Simulation summary

At the LDA level, selenium-site arsenic (As_Se) (site 2 of 4) in rubidium potassium selenide RbKSe₃ [P1, no. 1] (substituted fraction x = 1/18) (remark: doubtful: the moment doesn't fit the electron count, so bands are partly filled on this k-mesh) shows a calculated widest gap near the Fermi level of 0.656 eV and a calculated gap between filled and empty levels of 0.000 eV.

According to r2SCAN0, silicon-site antimony (Sb_Si) (site 5 of 5) in Ge1 N8 Si5 [Pm, no. 6] (with 20% antimony) (remark: doubtful) has a calculated widest gap near the Fermi level of 1.550 eV.

According to revPBE, lithium-site mercury (Hg_Li) (site 2 of 2) in lithium silver chloride Li₄AgCl₅ [R3̄m, no. 166] (substituted fraction x = 1/12) has a calculated widest gap near the Fermi level of 1.787 eV and a calculated gap between filled and empty levels of 0.000 eV.

According to HSE06, the indium gallium arsenide InGaAs₂ [P3m1, no. 156] has a calculated widest gap near the Fermi level of 0.534 eV and a calculated gap between filled and empty levels of 0.534 eV. In experiments on Ga0.5In0.5As (alloy, F-43m), the band gap is 0.81 eV.

According to B3LYP, carbon-site germanium (Ge_C) (site 1 of 5) in 15R-carborundum (substituted fraction x = 1/20) has a calculated widest gap near the Fermi level of 1.534 eV and a calculated gap between filled and empty levels of 1.534 eV. When undoped SiC (15R, R3m) is measured, the band gap is 3.02 eV (0 K, indirect).

According to HSE06, Se substituting for As in zinc-blende AlAs [F-43m] (1 in 16) has a calculated widest gap near the Fermi level of 1.908 eV and a calculated gap between filled and empty levels of 0.000 eV. Experimentally, undoped AlAs (zinc blende, F-43m) has a band gap of 2.15 eV (300 K, indirect).

At the GFN1-xTB (tight binding) level, the neutral oxygen interstitial (Oᵢ) in w-boron nitride [P6₃mc, no. 186] (36 atoms/cell) shows a calculated widest gap near the Fermi level of 8.000 eV and a calculated gap between filled and empty levels of 8.000 eV. Experimentally, undoped BN (hexagonal (α-BN), P63/mmc) has a band gap of 6.0 eV (approximate).

According to vdW-DF, a neutral calcium-site vacancy (V_Ca) (10-fold site) in anti-Ruddlesden-Popper Ca₄Sb₂O [I4/mmm, no. 139] (35 atoms/cell) has a calculated widest gap near the Fermi level of 1.256 eV and a calculated gap between filled and empty levels of 0.000 eV.